Computed values

When tetragonal (P42/nmc) ZrO<sub>2</sub> co-doped with La on 6.25% and Si on 3.12% of the cation sites, with compensating vacancies on 1.56% of the O sites (stress-free, one quasi-random Zr29La2SiO63 cell) is calculated with r²SCAN+rVV10 (remark: not checked against measurements), the Hill bulk modulus is 199 GPa and the Hill shear modulus is 63 GPa.

We ran DFT (PBEsol) on polar orthorhombic (Pca21) ZrO<sub>2</sub> with Sr on 6.25% of the cation sites and Mo on 6.25% of the cation sites (stress-free, one quasi-random Zr28Sr2Mo2O64 cell) (remark: not checked against measurements; uncertain, as one strain is very soft) and found that its Hill bulk modulus is 172 GPa and its Hill shear modulus is 87 GPa.

We ran DFT (PBEsol) on HfO<sub>2</sub>:Sc (Pca2₁, 18.8% cation-site substitution, 4.69% of O sites vacant for charge balance) (stress-free, one quasi-random Hf26Sc6O61 cell) (remark: not checked against measurements; the polar phase is strongly distorted; a more distorted form of the stress-free polar phase is lower) and found that its Hill bulk modulus is 192 GPa and its Hill shear modulus is 82 GPa.

When tetragonal (P42/nmc) ZrO2 with Y on 12.5% of the cation sites and Ta on 12.5% of the cation sites (stress-free, one quasi-random Zr24Y4Ta4O64 cell) is calculated with r²SCAN+rVV10 (remark: not checked against measurements), the Hill bulk modulus is 196 GPa and the Hill shear modulus is 66 GPa.

We ran r2SCAN meta-GGA on polar orthorhombic (Pca21) Hf<sub>0.5</sub>Zr<sub>0.5</sub>O<sub>2</sub> with Ge on 3.12% of the cation sites and Ti on 3.12% of the cation sites (stress-free, one quasi-random Hf15Zr15GeTiO64 cell) (remark: not checked against measurements) and found that its Hill bulk modulus is 181 GPa and its Hill shear modulus is 99 GPa.

We ran r²SCAN+rVV10 on Nb,N-codoped t-ZrO<sub>2</sub> (P42/nmc) with 3.12% Nb on the cation sublattice and 1.56% N on the anion sublattice (stress-free, one quasi-random Zr31NbO63N cell) (remark: not checked against measurements) and found that its Hill bulk modulus is 193 GPa and its Hill shear modulus is 74 GPa.

We ran HSE06 hybrid DFT on polar orthorhombic (Pca21) ZrO<sub>2</sub> with Gd on 12.5% of the cation sites and Ta on 12.5% of the cation sites (stress-free, one quasi-random Zr24Gd4Ta4O64 cell) (remark: not checked against measurements; uncertain, as one strain is very soft) and found that its Hill bulk modulus is 148 GPa and its Hill shear modulus is 89 GPa.

When polar orthorhombic (Pca21) ZrO<sub>2</sub> with Sn on 3.12% of the cation sites (stress-free, one quasi-random Zr31SnO64 cell) is calculated with DFT-LDA (remark: not checked against measurements), the Hill bulk modulus is 220 GPa and the Hill shear modulus is 109 GPa.

We ran DFT (PBEsol) on Hf<sub>0.5</sub>Zr<sub>0.5</sub>O<sub>2</sub>:Sr (Pca2₁, 3.12% cation-site substitution, 1.56% of O sites vacant for charge balance) (stress-free, one quasi-random Zr16Hf15SrO63 cell) (remark: not checked against measurements) and found that its Hill bulk modulus is 204 GPa and its Hill shear modulus is 101 GPa.

We ran DFT-LDA on polar orthorhombic (Pca21) HfO<sub>2</sub> with La on 6.25% of the cation sites and Mo on 3.12% of the cation sites (stress-free, one quasi-random Hf29La2MoO64 cell) (remark: not checked against measurements) and found that its Hill bulk modulus is 220 GPa and its Hill shear modulus is 108 GPa.

When polar orthorhombic (Pca21) HfO2 with Cr on 18.8% of the cation sites and compensating vacancies on 4.69% of the O sites (stress-free, one quasi-random Hf26Cr6O61 cell) is calculated with DFT-LDA (remark: not checked against measurements; uncertain, as one strain is very soft), the Hill bulk modulus is 167 GPa and the Hill shear modulus is 82 GPa.

We ran DFT-LDA on polar orthorhombic (Pca21) HfO<sub>2</sub> with Gd on 6.25% of the cation sites and Nb on 6.25% of the cation sites (stress-free, one quasi-random Hf28Gd2Nb2O64 cell) (remark: not checked against measurements) and found that its Hill bulk modulus is 230 GPa and its Hill shear modulus is 114 GPa.

We ran r²SCAN+rVV10 on Hf<sub>0.5</sub>Zr<sub>0.5</sub>O<sub>2</sub>:Be (Pca2₁, 9.38% cation-site substitution, 4.69% of O sites vacant for charge balance) (stress-free, one quasi-random Zr15Hf14Be3O61 cell) (remark: not checked against measurements) and found that its Hill bulk modulus is 197 GPa and its Hill shear modulus is 90 GPa.

We ran r²SCAN+rVV10 on polar o-phase Hf<sub>0.5</sub>Zr<sub>0.5</sub>O<sub>2</sub> (Pca2_1) doped with Y on 6.25% of cation sites, with 1.56% of the O sites vacant for charge compensation and a further 3.12% vacant uncompensated (stress-free, one quasi-random Hf15Zr15Y2O61 cell) (remark: not checked against measurements) and found that its Hill bulk modulus is 205 GPa and its Hill shear modulus is 100 GPa.

We ran HSE06 hybrid DFT on polar orthorhombic (Pca21) Hf0.75Zr0.25O2 with uncompensated vacancies on 3.12% of the O sites (stress-free, one quasi-random Hf24Zr8O62 cell) (remark: not checked against measurements) and found that its Hill bulk modulus is 211 GPa and its Hill shear modulus is 113 GPa.

When polar orthorhombic (Pca21) HfO2 with Al on 3.12% of the cation sites and Nb on 3.12% of the cation sites (stress-free, one quasi-random Hf30AlNbO64 cell) is calculated with HSE06 hybrid DFT (remark: not checked against measurements), the Hill bulk modulus is 205 GPa and the Hill shear modulus is 112 GPa.

When aluminum- and cerium-doped Pca2_1 Hf<sub>0.5</sub>Zr<sub>0.5</sub>O<sub>2</sub> with the two dopants on 12.5% and 6.25% of the cation sites respectively and 3.12% of the O sites vacant for charge compensation (stress-free, one quasi-random Hf13Zr13Al4Ce2O62 cell) is calculated with HSE06 hybrid DFT (remark: not checked against measurements; the polar phase is strongly distorted; uncertain, as one strain is very soft), the Hill bulk modulus is 143 GPa and the Hill shear modulus is 71 GPa.

When polar orthorhombic (Pca21) HfO2 with Zr on 75% of the cation sites, with the dopants filling adjacent cation planes in turn, normal to the polar phase's b axis (stress-free, Zr24Hf8O64 cell) is calculated with DFT-LDA (remark: not checked against measurements), the Hill bulk modulus is 229 GPa and the Hill shear modulus is 113 GPa.

We ran DFT (PBEsol) on polar orthorhombic (Pca21) Hf0.5Zr0.5O2 with Cr on 12.5% of the cation sites and compensating vacancies on 3.12% of the O sites (stress-free, one quasi-random Hf14Zr14Cr4O62 cell) (remark: not checked against measurements) and found that its Hill bulk modulus is 187 GPa and its Hill shear modulus is 90 GPa.

When tetragonal (P42/nmc) Hf0.5Zr0.5O2 with Nd on 12.5% of the cation sites and compensating vacancies on 3.12% of the O sites (stress-free, one quasi-random Hf14Zr14Nd4O62 cell) is calculated with r²SCAN+rVV10 (remark: not checked against measurements; the tetragonal cell is distorted, and is tetragonal only on average), the Hill bulk modulus is 205 GPa and the Hill shear modulus is 59 GPa.

We ran r2SCAN meta-GGA on ZrO<sub>2</sub>:La (Pca2₁, 6.25% cation-site substitution, 1.56% of O sites vacant for charge balance) (stress-free, one quasi-random Zr30La2O63 cell) (remark: not checked against measurements) and found that its Hill bulk modulus is 189 GPa and its Hill shear modulus is 94 GPa.

We ran DFT-LDA on polar orthorhombic Hf<sub>0.5</sub>Zr<sub>0.5</sub>O<sub>2</sub> with both Sn substitution (6.25% of cation sites) and uncompensated O-site vacancies (1.56% of O sites) (stress-free, one quasi-random Hf15Zr15Sn2O63 cell) (remark: not checked against measurements) and found that its Hill bulk modulus is 212 GPa and its Hill shear modulus is 107 GPa.

We ran DFT-LDA on polar orthorhombic (Pca21) ZrO<sub>2</sub> with C on 6.25% of the cation sites (stress-free, one quasi-random Zr30C2O64 cell) (remark: not checked against measurements) and found that its Hill bulk modulus is 210 GPa and its Hill shear modulus is 95 GPa.

We ran r2SCAN meta-GGA on aluminum- and titanium-doped Pca2_1 ZrO<sub>2</sub> with the two dopants on 12.5% and 6.25% of the cation sites respectively and 3.12% of the O sites vacant for charge compensation (stress-free, one quasi-random Zr26Al4Ti2O62 cell) (remark: not checked against measurements; uncertain, as one strain is very soft) and found that its Hill bulk modulus is 153 GPa and its Hill shear modulus is 71 GPa.